Computed values

1. Co<sub>8</sub>N in No. 225: r²SCAN bulk modulus 221 GPa
2. Ca<sub>6</sub>GaN<sub>5</sub> in No. 193: r²SCAN + spin-orbit coupling valence spin splitting 0.00 meV, valence spin splitting coefficient α 0.00 eV Å, conduction spin splitting 0.00 meV, conduction spin splitting coefficient α 0.00 eV Å
3. Ca<sub>3</sub>Pt<sub>7</sub>Si<sub>2</sub> in No. 166: r²SCAN shear modulus 61.5 GPa, Young's modulus 161 GPa, Poisson ratio 0.31, density 11.9 g/cm³, hydrostatic bulk modulus 143 GPa, universal anisotropy index 0.52
4. Ti6VAl3 in P21/m: r²SCAN states at the Fermi level 0.69 per eV per atom
5. C<sub>10</sub>H<sub>16</sub>AgF<sub>6</sub>N<sub>4</sub>P in No. 15: r²SCAN+rVV10 computed band gap 2.66 eV
6. NaSrLaH<sub>6</sub> in No. 143: r²SCAN electron mass (in the ab plane) 1.3 m_e, electron mass (along c) 0.76 m_e
7. Ni<sub>14</sub>PtZn in No. 38: r²SCAN + spin-orbit coupling orbital moments (spins along c, Pt) 0.050 μB, orbital moments (spins along a, Pt) 0.048 μB
8. La<sub>3</sub>AlVSe<sub>7</sub> in No. 173: r²SCAN+rVV10 electron mass (in the ab plane) 15 m_e, electron mass (along c) 1.7 m_e
9. Zr<sub>2</sub>RuAl<sub>3</sub> in No. 166: r²SCAN volume 17.1 Å³/atom
10. CrFe<sub>2</sub>Ni in No. 119: r²SCAN states at the Fermi level per eV per atom of its element (Cr 3d) 0.61, states at the Fermi level per eV per atom of its element (Fe 3d) 0.67, states at the Fermi level per eV per atom of its element (Ni 3d) 0.35
11. TiTa<sub>3</sub>O<sub>6</sub> in No. 148: r²SCAN+U shifted to the HSE06 gap refractive index at 589 nm (across c) 3.22, refractive index at 589 nm (along c) 2.90
12. CaLaNi8B2 in P6/mmm: r²SCAN reflectance (450 nm) 53 %, reflectance (550 nm) 62 %, reflectance (633 nm) 59 %, reflectance (650 nm) 58 %
13. HfTi3Pd12 in P4/mmm: r²SCAN volume 15.0 Å³/atom
14. Sr<sub>2</sub>GaSbS<sub>5</sub> in No. 36: r²SCAN energy above hull 31 meV/atom, cohesive energy 4.07 eV/atom, density 4.02 g/cm³, formation energy with spin-orbit coupling -1.428 eV/atom
15. AgCoIrO6 in P-31c: r²SCAN+U states at the Fermi level 0.46 per eV per atom
16. UTiO<sub>5</sub> in No. 15: r²SCAN shifted to the HSE06 gap refractive index at 589 nm (perpendicular to the bc plane) 2.36, refractive index at 589 nm (along b) 2.44, refractive index at 589 nm (along c) 2.49
17. Zr<sub>2</sub>Nb<sub>4</sub>C<sub>3</sub>Sb<sub>3</sub> in No. 15: r²SCAN computed band gap with spin-orbit coupling 0.00 eV
18. AgAlSnTe<sub>4</sub> in No. 82: r²SCAN+rVV10 electron effective mass 0.40 m_e
19. Y<sub>3</sub>AuIn<sub>3</sub>Ge<sub>2</sub> in No. 189: r²SCAN states at Fermi level with spin-orbit coupling 0.56 per eV per atom
20. ordered Cd<sub>0.25</sub>Zn<sub>0.75</sub>O in No. 31: r²SCAN bulk modulus 138 GPa
21. ZnGaAl<sub>14</sub> in No. 38: r²SCAN states at the Fermi level 0.37 per eV per atom
22. VMn<sub>4</sub>Co<sub>10</sub>Ge<sub>5</sub> in No. 166: r²SCAN electrons per atom (filled shells, V 3d) 4.0, band centre from the Fermi level (filled shells, V 3d) -2.78 eV, electrons per atom (filled shells, Mn 3d) 5.8, band centre from the Fermi level (filled shells, Mn 3d) -2.48 eV, electrons per atom (filled shells, Co 3d) 8.0, band centre from the Fermi level (filled shells, Co 3d) -2.16 eV
23. MgGeO<sub>3</sub> in No. 11: r²SCAN+rVV10 energy above hull 68 meV/atom, cohesive energy 5.23 eV/atom, density 4.06 g/cm³ [lab value: MgGeO3 (ilmenite, R-3): density 4.97 g/cm³]
24. ZnGeAs<sub>2</sub> in No. 115: r²SCAN electrons per atom (filled shells, Zn 3d) 10, band centre from the Fermi level (filled shells, Zn 3d) -7.17 eV, electrons per atom (filled shells, Ge 4s) 1.4, band centre from the Fermi level (filled shells, Ge 4s) -9.64 eV, electrons per atom (filled shells, Ge 4p) 2.4, electrons per atom (filled shells, As 4s) 1.7
25. Ra(OH)Br·2H2O in P4/nmm: r²SCAN+rVV10 electron density of states mass 0.36 m_e, effective density of conduction states at 300 K 5.3e+18 per cm³, distance to the next conduction band 0.12 eV, hole mass 6.5 m_e, hole density of states mass 9.4 m_e, effective density of valence states at 300 K 7.3e+20 per cm³
26. LaScIr<sub>4</sub> in No. 216, recoil-free γ-ray resonance absorption by iridium-193: r²SCAN isomer shift against Ir metal (Ir) 1.08 mm/s
27. Y3Cu4Sn2Si2 in Immm: r²SCAN states at the Fermi level per eV per atom of its element (Y 4d) 0.38, states at the Fermi level per eV per atom of its element (Cu 3d) 0.068, states at the Fermi level per eV per atom of its element (Sn 5s) 0.015, states at the Fermi level per eV per atom of its element (Sn 5p) 0.24, states at the Fermi level per eV per atom of its element (Si 3p) 0.10
28. C<sub>8</sub>H<sub>24</sub>FeN<sub>2</sub>Se<sub>10</sub>Sn<sub>4</sub> in No. 82: r²SCAN+rVV10 electron effective mass 0.69 m_e
29. C12H20MnN6O8S2 in C2/m: r²SCAN+rVV10 mean spins with what they induce (Mn) 5 μB
30. Fe8Sn in I4/mmm: r²SCAN interband ε2 (0.5 eV) 89, interband ε2 (0.75 eV) 51, interband ε2 (1 eV) 31, interband ε2 (1.25 eV) 21, interband ε2 (1.5 eV) 17, interband ε2 (2 eV) 17
31. AgIn5Se8 in C2: r²SCAN+rVV10 band centre from the valence band top (filled shells, Se 4p) -2.70 eV
32. Ta<sub>4</sub>Nb<sub>2</sub>Mo in No. 2: r²SCAN absorption of a small sphere in water (400 to 700 nm) 14 μm²/μm³, absorption of a small sphere in water (700 to 1350 nm) 4.9 μm²/μm³